Si(111), with one H on each top Si atom, after adsorbing 2.6 HCl per nm², 1.15 nm² cell; r²SCAN+rVV10 (remark: a rebuilt layer, which a real surface needn't reach); number of broken back bonds in the cell 3
initially bare bixbyite Y2O3(111) after replacing 6.2 O per nm² with S, 1.94 nm² cell; r²SCAN+rVV10 (remark: a rebuilt layer, which a real surface needn't reach); number of broken back bonds in the cell 1
Ge(100)-(2×1), with one H on each dimer atom, after adsorbing 18.8 O per nm², 1.28 nm² cell; r²SCAN+rVV10 (remark: a rebuilt layer, which a real surface needn't reach); number of broken back bonds in the cell 18
initially bare monoclinic WO3(001), after replacing 0.9 O per nm² by 2 Cl each, 1.08 nm² cell; r²SCAN+rVV10; number of broken back bonds in the cell 0
GaN(0001), with three F for every four top Ga atoms, after adsorbing 3.8 HF per nm², 1.05 nm² cell; r²SCAN+rVV10 (remark: a rebuilt layer, which a real surface needn't reach; the polar slab has an unscreened field); number of broken back bonds in the cell 6
initially bare Ag(111), after adsorbing 10.4 S per nm², 0.86 nm² cell; r²SCAN+rVV10 (remark: a rebuilt layer, which a real surface needn't reach); number of broken back bonds in the cell 45
amorphous Si2N2O with 1.7 NH2, 3.4 OH and 3.4 NH per nm², after replacing 3.4 OH per nm² by Br, 1.18 nm² cell; r²SCAN+rVV10 (remark: one patch of a glass that a learned potential made; the starting surface has a lower form); number of broken back bonds in the cell 0
N-covered Mo(211) at a coverage of 1.0 N atoms/nm², starting from the clean surface, 0.97 nm² cell; r²SCAN+rVV10 (remark: r2SCAN+rVV10's magnetism here may be an artefact); number of broken back bonds in the cell 0
H-covered ZrN(100) at a coverage of 9.5 H atoms/nm², starting from the clean surface, 0.84 nm² cell; r²SCAN+rVV10; number of broken back bonds in the cell 0
4H-SiC(000-1):H (one H per top C atom) following adsorption of 4.1 H per square nanometre, 0.98 nm² cell; r²SCAN+rVV10 (remark: a rebuilt layer, which a real surface needn't reach; on the hexagonally stacked one of this polytype's two terraces); number of broken back bonds in the cell 2
surface of amorphous InGaZnO4, initially clean, with HBr adsorbed at an areal density of 12.0 nm⁻², 1.16 nm² cell; r²SCAN+rVV10 (remark: a rebuilt layer, which a real surface needn't reach; one patch of a glass that a learned potential made); number of broken back bonds in the cell 18